Compound, Case, Theory, Remark, Result
gaseous C2HF3, name: trifluoroethylene, binary-encounter-Bethe (BEB) theory on Hartree-Fock orbitals with an ωB97M-V threshold, -, total electron ionization (EI) cross-section maximum 6.21 Å²
gaseous Ni(CO)2(NCMe), name: (acetonitrile)dicarbonylnickel, binary-encounter-Bethe (BEB) theory on Hartree-Fock orbitals with an ωB97M-V threshold, not checked against measurements; its ionization threshold is unsure; Hartree-Fock's electronic state may differ from DFT's, total electron ionization (EI) cross-section maximum 14.4 Å²; electron impact energy at maximum σ_ion 100 eV
gaseous ZnMeF, name: fluoro(methyl)zinc, binary-encounter-Bethe (BEB) theory on Hartree-Fock orbitals with an ωB97M-V threshold, not checked against measurements, total electron ionization (EI) cross-section maximum 6.35 Å²; electron impact energy at maximum σ_ion 98 eV
gaseous SnMe3(SiCl3), name: trimethyl(trichlorosilyl)tin, binary-encounter-Bethe (BEB) theory on Hartree-Fock orbitals with an ωB97M-V threshold, not checked against measurements, total electron ionization (EI) cross-section maximum 24.1 Å²; electron impact energy at maximum σ_ion 69 eV
gaseous MoH(CO), name: carbonylhydridomolybdenum, binary-encounter-Bethe (BEB) theory on Hartree-Fock orbitals with an ωB97M-V threshold, not checked against measurements; Hartree-Fock's electronic state may differ from DFT's, total electron ionization (EI) cross-section maximum 8.59 Å²; electron impact energy at maximum σ_ion 72 eV
gaseous AlF3(C2H4), name: (ethylene)trifluoroaluminium, binary-encounter-Bethe (BEB) theory on Hartree-Fock orbitals with an ωB97M-V threshold, not checked against measurements, total electron ionization (EI) cross-section maximum 9.17 Å²; electron impact energy at maximum σ_ion 100 eV
gaseous CF3CF2CH3, "name: 1,1,1,2,2-pentafluoropropane", binary-encounter-Bethe (BEB) theory on Hartree-Fock orbitals with an ωB97M-V threshold, its ionization threshold is unsure, total electron ionization (EI) cross-section maximum 9.76 Å²
gaseous TaCl2(NMe2), name: dichloro(dimethylamido)tantalum, binary-encounter-Bethe (BEB) theory on Hartree-Fock orbitals with an ωB97M-V threshold, not checked against measurements; Hartree-Fock's electronic state may differ from DFT's; a ground state's spin is unsure; spin-contaminated, total electron ionization (EI) cross-section maximum 18.7 Å²; electron impact energy at maximum σ_ion 71 eV
gaseous Ru(OMe)3, name: trimethoxoruthenium, binary-encounter-Bethe (BEB) theory on Hartree-Fock orbitals with an ωB97M-V threshold, not checked against measurements; its ionization threshold is unsure; Hartree-Fock's electronic state may differ from DFT's, total electron ionization (EI) cross-section maximum 17.3 Å²; electron impact energy at maximum σ_ion 87 eV
gaseous Cu(acac)(NH3), name: (acetylacetonato)(ammine)copper, binary-encounter-Bethe (BEB) theory on Hartree-Fock orbitals with an ωB97M-V threshold, not checked against measurements; its ionization threshold is unsure; Hartree-Fock's electronic state may differ from DFT's, total electron ionization (EI) cross-section maximum 20.2 Å²; electron impact energy at maximum σ_ion 90 eV
gaseous GeCl(NH2), name: amidochlorogermanium, binary-encounter-Bethe (BEB) theory on Hartree-Fock orbitals with an ωB97M-V threshold, not checked against measurements, total electron ionization (EI) cross-section maximum 9.14 Å²; electron impact energy at maximum σ_ion 67 eV
gaseous Zn(OH)(acac), name: (acetylacetonato)(hydroxo)zinc, binary-encounter-Bethe (BEB) theory on Hartree-Fock orbitals with an ωB97M-V threshold, not checked against measurements, total electron ionization (EI) cross-section maximum 17.1 Å²; electron impact energy at maximum σ_ion 91 eV
gaseous RuCl(CO)4, name: tetracarbonylchlororuthenium, binary-encounter-Bethe (BEB) theory on Hartree-Fock orbitals with an ωB97M-V threshold, not checked against measurements; Hartree-Fock's electronic state may differ from DFT's, total electron ionization (EI) cross-section maximum 17.4 Å²; electron impact energy at maximum σ_ion 90 eV
gaseous H2CS, name: thioformaldehyde, binary-encounter-Bethe (BEB) theory on Hartree-Fock orbitals with an ωB97M-V threshold, -, total electron ionization (EI) cross-section maximum 6.39 Å²
gaseous Ir(O)H, name: hydridooxoiridium, binary-encounter-Bethe (BEB) theory on Hartree-Fock orbitals with an ωB97M-V threshold, not checked against measurements; Hartree-Fock's electronic state may differ from DFT's, total electron ionization (EI) cross-section maximum 7.36 Å²; electron impact energy at maximum σ_ion 80 eV
gaseous MoCl5(AsH3), name: (arsine)pentachloromolybdenum, binary-encounter-Bethe (BEB) theory on Hartree-Fock orbitals with an ωB97M-V threshold, not checked against measurements; its ionization threshold is unsure; Hartree-Fock's electronic state may differ from DFT's, total electron ionization (EI) cross-section maximum 23.5 Å²; electron impact energy at maximum σ_ion 71 eV